Calculated properties

With r2SCAN, we obtain for Sn2Ge5C (Pm) a volume of 22.6 Å3/atom.

With PBEsol, we obtain for Ti7Nb3 (C2/m) a volume of 16.7 Å3/atom.

Calculations on TiCrGa6 (P4/mmm) with PBEsol yield a volume of 14.8 Å3/atom.

Calculations on Sr2Ag2NiO2Se2 (I4/mmm) with r2SCAN yield a volume of 18.1 Å3/atom.

With HSE06, we obtain for RbBrF (I4/mmm) a volume of 27.6 Å3/atom.

With PET-OMAD-S (machine-learned potential), we obtain for YRu2BP (Cmcm) a volume of 14.6 Å3/atom.

With r2SCAN, we obtain for CuAgIn4Sb2Se4 (C222) a volume of 29.1 Å3/atom.

With PBEsol, we obtain for LaTaN2O (P21/m) a volume of 17.2 Å3/atom.

With PBEsol, we obtain for Y2Rh2Zn (Immm) a volume of 19.3 Å3/atom.

Calculations on CaCu8As4 (I4/m) with PBEsol yield a volume of 15.1 Å3/atom.

With r2SCAN+SOC, we obtain for CuAg3Al3 (R3) a volume of 15.5 Å3/atom.

Calculations on Mg5Zr4 (I4/mmm) with SevenNet-l3i5 (machine-learned potential) yield a volume of 23.1 Å3/atom.

Calculations on PbCdSn2Se2S2 (C2/m) with PBEsol yield a volume of 24.7 Å3/atom.

With MS-B86bl, we obtain for Ru3Ge (P63/mmc) a volume of 13.7 Å3/atom.

With MACE-MPA-0 (machine-learned potential), we obtain for Co2Pd2Ni5 (C2/m) a volume of 12.0 Å3/atom.

With PET-OMat-S (machine-learned potential), we obtain for Co8Fe4SiGe3 (Pm-3m) a volume of 11.7 Å3/atom.

Calculations on LaYFe2CSi2 (Cm) with HSE06 yield a volume of 16.2 Å3/atom.

Calculations on Mg2ZrO4 (C2/m) with r2SCAN+rVV10 yield a volume of 12.8 Å3/atom.

With PET-OMAD-S (machine-learned potential), we obtain for K4AgCl5 (I4) a volume of 28.2 Å3/atom.

Calculations on Y3Ga2Ge2 (C2/m) with PBEsol yield a volume of 21.4 Å3/atom.

With PBEsol, we obtain for HfTiTa2Ge2 (I4mm) a volume of 17.3 Å3/atom.

Calculations on FeCo2B4 (Immm) with HSE06 (remark: doubtful) yield a volume of 7.7 Å3/atom.

With PET-OMat-S (machine-learned potential), we obtain for TiIn (Pmma) a volume of 19.5 Å3/atom.

With PBEsol, we obtain for Ti5N (C2/c) a volume of 14.6 Å3/atom.